DFT results

[DFT (r2SCAN)] amorphous InGaZnO4 of low density (5.53 g/cm³), O atom (bonded to 1 In, 1 Ga and 1 Zn; to 1 In, 1 Ga and 2 Zn without the defect; 1.59 Å from the defect) at interstitial H (charge -1; as a hydroxyl; nearest metals Zn at 2.4 Å, Zn at 2.5 Å, Zn at 2.7 Å, In at 3.2 Å and Ga at 3.3 Å) (remark: not checked against measurements; a learned potential made the glass; it may ionize in a larger cell; metals trap two of the electrons, and in HSE06 such forms are almost never as stable as charge +1; includes a lasting rearrangement of the glass; without the cell's charged background, about 0.2 eV higher per unit of positive charge; with the core hole its sign may differ): initial-state O 1s core-level shift (CLS) from the mean O binding energy in the defect-free film = -0.17 eV, O 1s BE shift (initial state only, same atom, defective minus pristine) = -0.57 eV
[DFT (r2SCAN)] amorphous In-Ga oxide (In:Ga = 1:2), O atom (bonded to 2 In and 1 Ga; 3.59 Å from the defect) at interstitial H (charge -1; as H on metal; nearest metals In at 1.8 Å, In at 2.0 Å, Ga at 2.8 Å, In at 3.0 Å and In at 3.6 Å) (remark: not checked against measurements; a learned potential made the glass; usually not the lowest form at this charge; includes a lasting rearrangement of the glass; without the cell's charged background, about 0.2 eV higher per unit of positive charge; with the core hole its sign may differ): initial-state O 1s core-level shift (CLS) from the mean O binding energy in the defect-free film = -0.46 eV, O 1s BE shift (initial state only, same atom, defective minus pristine) = -0.08 eV